Calculated properties

rev-vdW-DF2 predicts that Mo_Ag in silver tetracyanoborate (AgBC4N4) (P-43m) (1 in 4) has a net spin magnetisation per cell of 0.999 μ_B and a maximum local spin moment of 0.417 μ_B.
HSE12s predicts that a neutral O interstitial in Ti3CrTe8 (R-3m) (24-atom cell) has a net spin magnetisation per cell of 5.76 μ_B and a maximum local spin moment of 3.452 μ_B.
DD-r²SCANH gives Hg_Tl in Tl3CO3F (P63/m) (1 in 12) (remark: doubtful) a net spin magnetisation per cell of 0.000 μ_B and a maximum local spin moment of 0.000 μ_B.
r²SCAN gives Bi_Pb in Mg2PbMnO6 (R3) (1 in 4) a net spin magnetisation per cell of 11 μ_B and a maximum local spin moment of 2.659 μ_B.
r²SCAN gives Bi substituting for Ag in α-AgGaO2 (R-3m) (1 in 13) a net spin magnetisation per cell of 2 μ_B.
LDA predicts that Fe substituting for Bi (3-fold site) in laitakarite (Bi4Se3) (R-3m) (25% Fe) (remark: doubtful: the moment doesn't fit the electron count, so bands are partly filled on this k-mesh) has a net spin magnetisation per cell of 2.205 μ_B and a maximum local spin moment of 2.304 μ_B.
HSE06 gives neutral v_Te (next to 2 Cr, 1 In and 1 V) in InCr3VTe8 (R3m) (26-atom cell) a net spin magnetisation per cell of 20.24 μ_B and a maximum local spin moment of 3.513 μ_B.
r²SCAN+rVV10 gives Mn_Fe in K2FeC4O4 (Fddd) (1 in 4) a net spin magnetisation per cell of 1 μ_B and a maximum local spin moment of 0.151 μ_B.
r²SCAN gives neutral Ga_P (site 4 of 4) in GaAl6P4As3 (R3m) (42-atom cell) (remark: doubtful: the moment doesn't fit the electron count, so bands are partly filled on this k-mesh) a net spin magnetisation per cell of 1.75 μ_B and a maximum local spin moment of 0.300 μ_B.
r²SCAN+D3(BJ) gives neutral Hg_Rb in Rb2PdHg2Cl8 (C2/m) (26-atom cell) a net spin magnetisation per cell of 1 μ_B and a maximum local spin moment of 0.467 μ_B.
r²SCAN predicts that Fe_Zn (site 2 of 2) in HZn2BO4 (P21) (1 in 8) has a net spin magnetisation per cell of 4 μ_B and a maximum local spin moment of 3.397 μ_B.
TPSS predicts that B_Ge in hafnium germanate (HfGeO4) (C2/c) (1 in 4) has a net spin magnetisation per cell of 1 μ_B and a maximum local spin moment of 0.164 μ_B.
r²SCAN predicts that neutral V_Al (site 4 of 4) in Ga3Al5As8 (Cm) (32-atom cell) (remark: doubtful: the moment doesn't fit the electron count, so bands are partly filled on this k-mesh) has a net spin magnetisation per cell of 1.37 μ_B and a maximum local spin moment of 0.225 μ_B.
PBEsol gives Y_Ba in barium titanium oxide (BaTiO3) (P21/m) (1 in 6) a net spin magnetisation per cell of 1 μ_B and a maximum local spin moment of 0.260 μ_B.
r²SCAN predicts that Li substituting for Cu in a sheet of CuGeO3 (1 in 6) has a net spin magnetisation per cell of 4 μ_B and a maximum local spin moment of 0.685 μ_B.
BEEF-vdW predicts that Te substituting for Mg in LiNbO3-type MgTiO3 (R3c) (1 in 8) has a net spin magnetisation per cell of 1.999 μ_B and a maximum local spin moment of 0.382 μ_B.